Relaxed structures from a DFT study of Ir on Ga's site in GaAs (F-43m)

They can include metastable forms and reference structures, such as a clean host or a free molecule. Learned potentials proposed many of the starting structures, and made any amorphous part.

A periodic cell (As128Ga127Ir), relaxed in HSE06:
256
Lattice="-11.3671 11.3671 11.3671 11.3671 -11.3671 11.3671 11.3671 11.3671 -11.3671" pbc="T T T"
As 12.653 10.068 -10.067
Ga 11.338 8.561 -8.561
Ga 8.584 11.4 -8.536
As 7.11 7.102 -7.102
As 12.777 7.134 -7.134
As 9.947 9.954 -7.092
As 7.126 12.796 -7.11
Ga 5.681 5.682 -5.682
Ga 11.363 5.698 -5.698
Ga 8.526 8.524 -5.679
Ga 14.2 8.532 -5.691
Ga 5.7 11.366 -5.691
As 7.088 4.255 -4.255
As 12.79 4.272 -4.272
As 4.258 7.097 -4.259
As 9.943 7.1 -4.259
As 7.105 9.943 -4.259
As 12.785 9.945 -4.258
As 4.273 12.784 -4.269
Ga 2.85 17.029 -2.851
Ga 5.655 2.834 -2.834
Ga 11.369 2.846 -2.846
Ga 17.089 2.828 -2.828
Ga 8.517 5.676 -2.84
Ga 14.218 5.678 -2.843
Ga 5.679 8.52 -2.84
Ga 11.368 8.519 -2.839
Ga 2.845 11.366 -2.848
Ga 8.526 11.365 -2.837
Ga 5.685 14.205 -2.837
As 7.088 1.419 -1.419
As 12.794 1.423 -1.423
As 18.532 1.406 -1.406
As 4.215 4.231 -1.407
As 9.943 4.258 -1.422
As 15.649 4.254 -1.424
As 7.089 7.09 -1.419
As 12.793 7.096 -1.421
As 4.262 9.947 -1.422
As 9.944 9.939 -1.418
As 7.106 12.787 -1.418
As 4.262 15.621 -1.418
Ga 5.659 0 0
Ga 11.371 0 0
Ga 17.084 0 0
Ir 22.496 -0.001 0
Ga 2.767 2.804 0.025
Ga 8.517 2.836 -0.004
Ga 14.223 2.837 -0.004
Ga 0.001 5.694 0.009
Ga 5.657 5.664 0
Ga 11.369 5.675 -0.003
Ga 2.838 8.53 -0.001
Ga 8.518 8.515 -0.002
Ga 14.212 8.519 -0.001
Ga 5.683 11.367 0
Ga 11.364 11.367 0
Ga 2.838 14.204 0.002
Ga 5.657 17.07 0
Ga 2.767 19.93 -0.025
As 7.088 -1.419 1.419
As 12.794 -1.423 1.423
As 18.532 -1.406 1.406
As 4.243 1.424 1.424
As 9.94 1.411 1.411
As 15.648 1.416 1.417
As 1.418 4.29 1.448
As 7.094 4.256 1.415
As 12.795 4.253 1.413
As -1.422 7.115 1.426
As 4.262 7.113 1.418
As 9.945 7.096 1.415
As 1.421 9.95 1.424
As 7.106 9.947 1.418
As 12.788 9.943 1.417
As -1.423 12.786 1.428
As 4.262 12.787 1.422
As 1.418 15.625 1.422
As 4.215 18.503 1.407
As -1.264 1.52 1.52
Ga 5.655 -2.834 2.834
Ga 11.369 -2.846 2.846
Ga 17.089 -2.828 2.828
Ga 2.767 0.025 2.804
Ga 8.517 -0.004 2.836
Ga 14.223 -0.004 2.837
Ga 5.672 2.842 2.842
Ga 11.371 2.821 2.821
Ga 17.061 2.842 2.842
Ga 8.521 5.675 2.831
Ga 14.215 5.676 2.832
Ga -0.001 8.533 2.849
Ga 5.685 8.529 2.837
Ga 11.366 8.518 2.834
Ga 2.846 11.368 2.848
Ga 8.526 11.369 2.837
Ga 0.001 14.206 2.848
Ga 5.679 14.214 2.841
Ga -2.841 17.046 2.844
Ga 2.833 17.058 2.836
Ga -2.845 5.702 2.852
Ga 2.85 5.705 2.851
Ga -2.849 11.369 2.852
Ga 0.016 2.968 2.968
As 4.215 -1.407 4.231
As 9.94 4.229 4.229
As 12.79 7.092 4.248
As 7.088 -4.255 4.255
As 12.79 -4.272 4.272
As 9.943 -1.422 4.258
As 15.649 -1.424 4.254
As 1.418 1.448 4.29
As 7.094 1.415 4.256
As 12.795 1.413 4.253
As -1.442 4.341 4.341
As 4.26 4.267 4.267
As 15.635 4.26 4.26
As -4.269 7.117 4.269
As 1.423 7.119 4.276
As 7.098 7.098 4.25
As 4.273 9.95 4.269
As 9.945 9.942 4.253
As -1.422 9.952 4.271
As -4.278 12.786 4.277
As 1.426 12.788 4.271
As 7.105 12.791 4.259
As -1.424 15.626 4.267
As 4.258 15.637 4.26
Ga 11.372 5.634 5.634
Ga 5.681 -5.682 5.682
Ga 11.363 -5.698 5.698
Ga 8.517 -2.84 5.676
Ga 14.218 -2.843 5.678
Ga 0.001 0.009 5.694
Ga 5.657 0 5.664
Ga 11.369 -0.003 5.676
Ga 8.521 2.831 5.675
Ga 14.216 2.832 5.676
Ga -2.845 2.852 5.703
Ga 2.85 2.851 5.705
Ga -5.683 5.683 5.684
Ga 0.005 5.733 5.733
Ga 5.684 5.684 5.684
Ga -2.846 8.536 5.692
Ga 2.848 8.535 5.691
Ga 8.522 8.515 5.665
Ga 0.002 11.37 5.692
Ga 5.7 11.368 5.691
Ga 11.368 11.358 5.673
Ga -2.85 14.207 5.691
Ga 2.851 14.21 5.689
As 9.925 7.026 7.026
As 7.11 -7.103 7.103
As 12.777 -7.134 7.134
As 4.258 -4.259 7.097
As 9.943 -4.259 7.1
As 7.089 -1.419 7.09
As 12.793 -1.421 7.096
As -1.422 1.425 7.115
As 4.262 1.418 7.113
As 9.945 1.415 7.097
As 12.79 4.248 7.092
As -4.269 4.269 7.117
As 1.423 4.275 7.12
As 7.098 4.25 7.098
As -1.427 7.138 7.138
As 4.268 7.107 7.108
As 15.627 7.1 7.1
As 7.125 9.938 7.11
As 12.785 9.919 7.077
As -4.273 9.952 7.111
As 1.428 9.954 7.114
As -1.424 12.789 7.109
As 4.282 12.791 7.114
As 9.947 12.78 7.093
Ga 11.383 8.399 8.399
Ga 8.526 -5.679 8.524
Ga 14.2 -5.691 8.532
Ga 5.679 -2.841 8.521
Ga 11.368 -2.839 8.519
Ga 2.838 -0.002 8.53
Ga 8.518 -0.002 8.515
Ga -0.001 2.849 8.533
Ga 5.685 2.837 8.529
Ga 11.367 2.834 8.518
Ga -2.846 5.692 8.536
Ga 2.848 5.691 8.535
Ga 8.522 5.664 8.515
Ga -5.695 8.525 8.526
Ga 0.004 8.546 8.546
Ga 5.694 8.525 8.525
Ga 8.584 11.334 8.536
Ga -2.85 11.371 8.531
Ga 2.856 11.371 8.531
Ga 11.338 -8.561 8.561
As 10.103 9.846 9.847
As 7.105 -4.259 9.943
As 12.785 -4.258 9.946
As 4.262 -1.422 9.947
As 9.944 -1.419 9.939
As 1.421 1.424 9.95
As 7.106 1.418 9.947
As 12.788 1.417 9.943
As 4.273 4.269 9.95
As 9.945 4.252 9.942
As 7.125 7.11 9.938
As 12.785 7.077 9.919
As -7.124 9.943 9.943
As 9.947 -7.092 9.954
As -1.422 4.271 9.952
As -4.273 7.111 9.952
As 1.428 7.114 9.954
As -1.427 9.956 9.956
As 4.281 9.951 9.951
As 12.653 -10.068 10.068
Ga 8.584 8.536 11.334
Ga 8.584 -8.536 11.4
Ga 5.7 -5.691 11.366
Ga 8.526 -2.837 11.365
Ga 5.683 0 11.367
Ga 11.364 0 11.367
Ga 2.845 2.848 11.368
Ga 8.526 2.837 11.37
Ga -2.849 2.852 11.369
Ga 0.002 5.692 11.37
Ga 5.7 5.691 11.368
Ga 11.368 5.673 11.359
Ga -2.85 8.531 11.371
Ga 2.856 8.53 11.371
As 7.126 -7.11 12.796
As 4.273 -4.269 12.785
As 7.106 -1.418 12.787
As -1.423 1.428 12.786
As 4.262 1.422 12.787
As -4.278 4.277 12.786
As 1.426 4.271 12.789
As 7.105 4.259 12.791
As -1.424 7.109 12.789
As 4.282 7.113 12.791
As 9.947 7.092 12.781
Ga 5.685 -2.837 14.205
Ga 2.838 0.002 14.204
Ga 0.001 2.848 14.206
Ga 5.679 2.84 14.214
Ga -2.85 5.691 14.207
Ga 2.851 5.689 14.211
As 4.262 -1.418 15.621
As 1.418 1.421 15.625
As -1.424 4.267 15.626
As 4.258 4.259 15.637
Ga 2.85 -2.851 17.03
Ga -2.841 2.843 17.046
Ga 5.657 0 17.071
Ga 2.833 2.835 17.059
As 4.215 1.407 18.504
Ga 2.767 -0.025 19.931

A periodic cell (As128Ga127Ir, net moment 2 μB), relaxed in HSE06:
256
Lattice="-11.3671 11.3671 11.3671 11.3671 -11.3671 11.3671 11.3671 11.3671 -11.3671" pbc="T T T"
As 9.945 12.678 -9.945
Ga 11.37 8.579 -8.537
Ga 8.484 11.352 -8.485
As 7.102 7.109 -7.102
As 12.787 7.13 -7.116
As 9.936 9.95 -7.086
As 7.08 12.793 -7.08
Ga 5.683 5.683 -5.684
Ga 11.366 5.699 -5.693
Ga 8.52 8.523 -5.672
Ga 5.666 11.364 -5.667
Ga 8.521 14.207 -5.677
As 7.107 4.264 -4.265
As 12.785 4.272 -4.27
As 4.258 7.096 -4.258
As 9.946 7.105 -4.257
As 7.096 9.944 -4.254
As 4.25 12.792 -4.251
As 9.943 12.787 -4.255
Ga 2.839 5.668 -2.839
Ga 8.525 5.682 -2.84
Ga 14.206 5.685 -2.841
Ga 5.677 8.519 -2.837
Ga 11.366 8.527 -2.838
Ga 2.833 11.366 -2.834
Ga 8.519 11.368 -2.837
Ga 5.676 14.215 -2.837
Ga 2.834 17.075 -2.834
As 4.251 4.237 -1.42
As 9.948 4.262 -1.421
As 15.624 4.261 -1.421
As 1.417 7.088 -1.418
As 7.096 7.095 -1.419
As 12.788 7.105 -1.419
As 4.256 9.942 -1.418
As 9.941 9.945 -1.418
As 1.417 12.793 -1.417
As 7.096 12.791 -1.418
As 4.254 15.644 -1.419
As 1.414 18.51 -1.415
Ir -0.001 0 0
Ga 5.693 0 0
Ga 11.366 0 0
Ga 17.04 0 0
Ga 2.829 2.788 -0.003
Ga 8.529 2.84 0
Ga 14.204 2.84 0
Ga 19.904 2.788 0.003
Ga -0.001 5.657 0
Ga 5.674 5.668 0
Ga 11.366 5.683 0
Ga 17.059 5.667 0
Ga 2.836 8.515 0
Ga 8.518 8.521 0
Ga -0.001 11.367 0
Ga 5.676 11.367 0
Ga 2.836 14.219 0.001
Ga 8.518 14.213 0
Ga -0.001 17.077 0
As 7.111 -1.421 1.424
As 12.785 -1.422 1.425
As 18.453 -1.417 1.43
As 1.421 -1.31 1.422
As 4.28 1.417 1.43
As 9.948 1.421 1.425
As 15.622 1.42 1.424
As 1.414 4.224 1.415
As 18.482 4.237 1.42
As 7.109 4.261 1.421
As 12.785 4.262 1.421
As -1.419 7.088 1.418
As 4.254 7.09 1.42
As 9.945 7.105 1.419
As 15.637 7.095 1.419
As 1.417 9.941 1.417
As 7.096 9.943 1.418
As -1.418 12.793 1.417
As 4.255 12.792 1.418
As 9.941 12.788 1.419
As 1.417 15.645 1.418
As -1.416 18.51 1.415
Ga 5.69 -2.84 2.845
Ga 11.367 -2.846 2.848
Ga 17.039 -2.844 2.847
Ga 8.53 -0.001 2.848
Ga 14.203 0.001 2.848
Ga -0.004 2.788 2.83
Ga 5.694 2.844 2.847
Ga 11.366 2.846 2.848
Ga 17.043 2.84 2.845
Ga -2.84 5.668 2.84
Ga 2.834 5.659 2.835
Ga 8.527 5.685 2.842
Ga 14.208 5.682 2.84
Ga -0.001 8.515 2.837
Ga 5.676 8.518 2.837
Ga 11.367 8.527 2.838
Ga -2.835 11.366 2.834
Ga 2.833 11.368 2.834
Ga 8.519 11.366 2.837
Ga 0 14.219 2.837
Ga 5.676 14.215 2.837
Ga -2.835 17.075 2.835
Ga 2.839 17.066 2.839
Ga 2.882 0.015 2.883
As 7.107 -4.264 4.265
As 12.785 -4.272 4.27
As 4.286 -1.426 4.287
As 9.948 -1.424 4.27
As 15.621 -1.423 4.27
As 1.43 1.417 4.281
As 7.112 1.422 4.271
As 12.785 1.424 4.27
As -1.421 4.237 4.251
As 4.264 4.258 4.265
As 9.948 4.272 4.27
As 15.626 4.264 4.265
As -4.259 7.096 4.259
As 1.419 7.09 4.255
As 7.101 7.103 4.259
As 12.787 7.105 4.258
As -1.418 9.942 4.256
As 4.25 9.942 4.251
As 9.943 9.947 4.256
As -4.252 12.792 4.251
As 1.417 12.792 4.256
As 7.096 12.79 4.254
As -1.42 15.644 4.255
As 4.258 15.638 4.259
Ga 5.683 -5.683 5.684
Ga 2.845 -2.84 5.69
Ga 8.529 -2.849 5.691
Ga 14.203 -2.848 5.69
Ga -0.001 0 5.694
Ga 5.7 0.003 5.701
Ga 11.367 0 5.691
Ga 2.846 2.844 5.695
Ga 8.53 2.848 5.69
Ga 14.204 2.848 5.691
Ga -5.684 5.683 5.684
Ga -0.001 5.668 5.675
Ga 5.683 5.684 5.684
Ga 11.366 5.699 5.693
Ga -2.837 8.519 5.677
Ga 2.836 8.518 5.677
Ga 8.521 8.527 5.677
Ga -5.667 11.364 5.667
Ga -0.001 11.367 5.676
Ga 5.666 11.37 5.667
Ga -2.838 14.216 5.677
Ga 2.836 14.215 5.677
Ga 8.52 14.211 5.673
As 4.264 -4.264 7.108
As 9.947 -4.277 7.112
As 1.423 -1.421 7.112
As 7.116 -1.425 7.116
As 12.784 -1.425 7.111
As 4.27 1.422 7.113
As 9.949 1.425 7.111
As -4.266 4.264 7.108
As 1.42 4.261 7.11
As 7.108 4.271 7.109
As 12.786 4.277 7.112
As -7.103 7.109 7.102
As -1.42 7.095 7.097
As 4.258 7.103 7.102
As 9.946 7.13 7.116
As -4.255 9.944 7.097
As 1.418 9.943 7.097
As 7.08 9.941 7.081
As -7.081 12.793 7.081
As -1.419 12.791 7.097
As 4.254 12.79 7.097
As 9.936 12.784 7.087
As 7.102 15.625 7.102
Ga 8.532 -5.708 8.533
Ga 11.367 -2.852 8.53
Ga 5.69 -2.849 8.53
Ga 2.847 -0.001 8.53
Ga 8.533 0.001 8.533
Ga 0 2.84 8.53
Ga 5.689 2.848 8.531
Ga 11.366 2.852 8.53
Ga -2.841 5.682 8.526
Ga 2.841 5.685 8.527
Ga 8.527 5.699 8.528
Ga -5.673 8.523 8.52
Ga -0.001 8.521 8.519
Ga 5.676 8.527 8.522
Ga 11.363 8.578 8.538
Ga -8.485 11.352 8.485
Ga -2.838 11.368 8.519
Ga 2.836 11.366 8.519
Ga 8.484 11.381 8.485
Ga -5.677 14.207 8.522
Ga -0.001 14.213 8.519
Ga 5.672 14.211 8.52
As 7.111 -4.277 9.948
As 4.269 -1.424 9.949
As 1.425 1.421 9.949
As 7.11 1.425 9.95
As -1.422 4.262 9.948
As 4.269 4.272 9.948
As 9.949 4.278 9.949
As -4.258 7.105 9.946
As 1.418 7.105 9.946
As 7.115 7.13 9.947
As -7.087 9.95 9.937
As -1.419 9.945 9.942
As 4.255 9.947 9.944
As 9.944 10.056 9.945
As -9.946 12.678 9.946
As -4.256 12.787 9.944
As 1.418 12.788 9.942
As 7.086 12.784 9.937
As 9.952 -7.143 9.952
As 9.949 -1.426 9.95
Ga 8.53 -2.852 11.368
Ga 2.847 -2.846 11.367
Ga -0.001 0 11.367
Ga 5.69 0 11.367
Ga 2.847 2.845 11.367
Ga 8.53 2.852 11.367
Ga -5.693 5.699 11.367
Ga -0.001 5.683 11.367
Ga 5.692 5.699 11.367
Ga -2.838 8.527 11.367
Ga 2.837 8.527 11.367
Ga -8.538 8.579 11.37
Ga 8.537 8.578 11.364
As 1.425 -1.422 12.786
As 7.11 -1.425 12.785
As 4.269 1.424 12.786
As -4.271 4.272 12.786
As 1.421 4.262 12.786
As 7.111 4.276 12.787
As -7.117 7.13 12.787
As -1.42 7.105 12.788
As 4.257 7.105 12.788
Ga 5.689 -2.848 14.204
Ga 2.847 0.001 14.204
Ga -0.001 2.84 14.205
Ga 5.69 2.848 14.204
Ga -2.842 5.685 14.207
Ga 2.839 5.682 14.209
As 4.27 -1.423 15.622
As 1.423 1.42 15.623
As -1.422 4.261 15.625
As 4.264 4.264 15.626
Ga 2.846 -2.844 17.04
Ga -0.001 0 17.041
Ga 2.845 2.84 17.044
Ga -0.001 5.667 17.06
As 1.429 -1.417 18.454
As 1.42 4.237 18.483
Ga 0.003 2.788 19.905

A periodic cell (As128Ga127Ir, charge -1, net moment 1 μB), relaxed in r2SCAN:
256
Lattice="-11.3358 11.3358 11.3358 11.3358 -11.3358 11.3358 11.3358 11.3358 -11.3358" pbc="T T T"
As 9.978 12.59 -9.976
Ga 11.375 8.584 -8.516
Ga 8.493 11.346 -8.493
As 7.085 7.097 -7.085
As 12.757 7.11 -7.09
As 9.912 9.928 -7.073
As 7.069 12.754 -7.069
Ga 5.671 5.671 -5.672
Ga 11.341 5.687 -5.676
Ga 8.503 8.51 -5.664
Ga 5.656 11.338 -5.656
Ga 8.496 14.169 -5.666
As 7.088 4.253 -4.254
As 12.75 4.26 -4.256
As 4.246 7.073 -4.246
As 9.919 7.089 -4.248
As 7.076 9.918 -4.244
As 4.24 12.759 -4.24
As 9.915 12.751 -4.247
Ga 2.832 5.641 -2.832
Ga 8.503 5.668 -2.835
Ga 14.169 5.666 -2.828
Ga 5.661 8.495 -2.831
Ga 11.336 8.505 -2.831
Ga 2.826 11.337 -2.826
Ga 8.494 11.339 -2.832
Ga 5.655 14.184 -2.828
Ga 2.813 17.054 -2.813
As 4.231 4.212 -1.411
As 15.581 4.248 -1.413
As 9.92 4.25 -1.418
As 1.413 7.058 -1.413
As 7.076 7.074 -1.416
As 12.753 7.087 -1.414
As 4.242 9.913 -1.414
As 9.913 9.919 -1.415
As 1.413 12.762 -1.413
As 7.074 12.759 -1.415
As 4.238 15.613 -1.416
As 1.402 18.497 -1.403
Ga 5.672 0 0.005
Ga 11.336 -0.001 0
Ga 2.796 2.74 -0.018
Ga 19.874 2.741 0.019
Ga 8.504 2.83 -0.003
Ga 14.167 2.83 0.003
Ga 0 5.62 0.001
Ga 5.652 5.644 -0.008
Ga 17.019 5.644 0.008
Ga 11.335 5.668 0
Ga 2.825 8.485 -0.004
Ga 8.493 8.498 -0.002
Ga 0 11.338 0
Ga 5.657 11.337 -0.002
Ga 2.826 14.19 0
Ga 8.496 14.172 0.001
Ga 0 17.056 0
Ir -0.004 22.488 0.002
As 7.092 -1.417 1.422
As 12.751 -1.417 1.423
As 18.409 -1.408 1.423
As 4.269 1.41 1.437
As 9.92 1.416 1.421
As 15.582 1.416 1.421
As 1.411 4.193 1.412
As 7.09 4.248 1.413
As 18.44 4.212 1.411
As 12.751 4.25 1.418
As -1.414 7.058 1.414
As 4.239 7.063 1.411
As 9.918 7.087 1.414
As 15.595 7.074 1.416
As 1.406 9.909 1.406
As 7.074 9.915 1.412
As -1.414 12.763 1.413
As 4.24 12.761 1.41
As 9.915 12.752 1.415
As 1.412 15.614 1.412
As -1.404 18.497 1.403
As 1.498 -1.268 1.496
Ga 5.684 -2.839 2.847
Ga 11.338 -2.838 2.843
Ga 17 -2.826 2.832
Ga 8.506 -0.003 2.843
Ga 14.167 0.003 2.842
Ga -0.019 2.742 2.799
Ga 5.68 2.832 2.835
Ga 11.335 2.836 2.839
Ga 17.001 2.833 2.84
Ga -2.833 5.641 2.833
Ga 2.819 5.631 2.819
Ga 8.502 5.666 2.827
Ga 14.168 5.669 2.835
Ga -0.005 8.485 2.826
Ga 5.653 8.49 2.821
Ga 11.335 8.505 2.831
Ga -2.827 11.338 2.826
Ga 2.812 11.338 2.812
Ga 8.493 11.333 2.829
Ga 0 14.19 2.826
Ga 5.662 14.176 2.827
Ga 2.836 17.022 2.836
Ga -2.814 17.055 2.814
Ga 2.939 -0.001 2.939
As -1.412 4.213 4.233
As -4.247 7.073 4.247
As 1.411 7.063 4.239
As 7.076 7.077 4.237
As 12.753 7.089 4.248
As -1.415 9.913 4.243
As 4.216 9.91 4.216
As 9.913 9.918 4.243
As -4.241 12.759 4.24
As 1.41 12.761 4.24
As 7.073 12.754 4.239
As -1.416 15.613 4.238
As 4.248 15.594 4.249
As 7.099 -4.259 4.259
As 12.751 -4.262 4.26
As 4.326 -1.436 4.326
As 9.923 -1.42 4.262
As 15.58 -1.418 4.259
As 1.437 1.41 4.269
As 7.097 1.418 4.263
As 12.751 1.423 4.262
As 4.251 4.241 4.251
As 9.921 4.259 4.255
As 15.583 4.253 4.255
Ga 5.62 11.335 5.62
Ga 5.673 -5.672 5.673
Ga 2.847 -2.839 5.685
Ga 8.515 -2.846 5.683
Ga 14.167 -2.841 5.675
Ga 0.004 0 5.672
Ga 5.715 -0.001 5.716
Ga 11.337 0.001 5.679
Ga 2.835 2.832 5.68
Ga 8.508 2.84 5.674
Ga 14.163 2.848 5.681
Ga -0.008 5.644 5.653
Ga -5.672 5.671 5.672
Ga 5.662 5.664 5.663
Ga 11.33 5.685 5.675
Ga -2.832 8.496 5.662
Ga 2.82 8.49 5.654
Ga 8.488 8.496 5.651
Ga -5.658 11.339 5.658
Ga -0.002 11.337 5.657
Ga 11.331 11.336 5.664
Ga -2.828 14.184 5.655
Ga 2.827 14.176 5.662
Ga 8.501 14.168 5.656
As 7.009 9.9 7.009
As 4.259 -4.259 7.099
As 9.925 -4.273 7.097
As 1.422 -1.417 7.092
As 7.12 -1.425 7.12
As 12.75 -1.423 7.094
As 4.263 1.418 7.097
As 9.925 1.425 7.096
As 1.413 4.248 7.091
As -4.255 4.253 7.089
As 7.087 4.258 7.087
As 12.751 4.277 7.098
As -7.086 7.097 7.085
As -1.416 7.074 7.076
As 4.237 7.077 7.077
As 9.914 7.108 7.088
As -4.245 9.918 7.077
As 1.412 9.916 7.074
As 9.899 12.746 7.067
As -7.072 12.753 7.071
As -1.416 12.759 7.074
As 4.239 12.754 7.073
As 7.084 15.577 7.085
Ga 8.396 11.333 8.397
Ga 8.517 -5.705 8.517
Ga 11.34 -2.851 8.51
Ga 5.682 -2.846 8.515
Ga 2.842 -0.003 8.507
Ga 8.523 0.002 8.524
Ga -0.003 2.83 8.504
Ga 5.674 2.84 8.509
Ga 11.336 2.854 8.51
Ga -2.835 5.669 8.503
Ga 2.827 5.666 8.502
Ga 8.499 5.686 8.499
Ga -5.664 8.51 8.504
Ga -0.003 8.498 8.494
Ga 5.651 8.497 8.489
Ga 11.295 8.581 8.514
Ga -8.496 11.345 8.496
Ga -2.832 11.339 8.494
Ga 2.829 11.333 8.493
Ga -5.667 14.169 8.497
Ga 0 14.173 8.496
Ga 5.656 14.168 8.501
As 9.839 10.066 9.837
As 9.924 -7.143 9.925
As 7.096 -4.273 9.925
As 4.261 -1.42 9.924
As 9.929 -1.427 9.93
As 1.42 1.416 9.921
As 7.096 1.425 9.926
As -1.418 4.25 9.921
As 4.255 4.259 9.921
As 9.923 4.279 9.924
As -4.248 7.089 9.919
As 1.414 7.087 9.919
As 7.089 7.109 9.914
As -7.074 9.928 9.913
As -1.416 9.919 9.913
As 4.243 9.919 9.914
As 7.067 12.745 9.899
As -4.247 12.751 9.916
As 1.415 12.752 9.915
As -9.981 12.586 9.983
Ga 8.51 -2.851 11.34
Ga 2.842 -2.838 11.338
Ga 0 -0.001 11.336
Ga 5.678 0.001 11.338
Ga 2.839 2.837 11.335
Ga 8.509 2.854 11.336
Ga -5.676 5.686 11.341
Ga 0 5.668 11.336
Ga 5.675 5.686 11.33
Ga -2.831 8.505 11.337
Ga 2.831 8.505 11.335
Ga 8.515 8.583 11.296
Ga 5.663 11.336 11.332
Ga -8.516 8.582 11.375
As 1.423 -1.416 12.751
As 7.093 -1.423 12.751
As 4.261 1.423 12.752
As -4.255 4.259 12.751
As 1.418 4.25 12.751
As 7.097 4.277 12.752
As -7.089 7.109 12.757
As -1.414 7.087 12.753
As 4.247 7.089 12.753
Ga 5.674 -2.84 14.168
Ga 2.841 0.004 14.168
Ga 0.003 2.83 14.167
Ga 5.68 2.848 14.164
Ga -2.828 5.666 14.17
Ga 2.835 5.669 14.169
As 4.259 -1.418 15.58
As 1.42 1.416 15.583
As -1.413 4.248 15.582
As 4.254 4.253 15.584
Ga 2.832 -2.826 17
Ga 2.839 2.833 17.003
Ga 0.008 5.643 17.02
As 1.423 -1.408 18.409
As 1.41 4.211 18.441
Ga 0.018 2.739 19.877
